Computed values

compound & system & functional & remark & energy of the proposed path's top above the adsorbed reactant [eV] \\
\hline
reaction Ru(dmbd)(CO)* → Ru(CO)* + dmbd* on Ru(0001) & dmbd: 2,3-dimethylbutadiene & optB88-vdW//rev-vdW-DF2 & the same calculation in rev-vdW-DF2 missed its lab check; no saddle, as the path falls straight to the products & 0.67 \\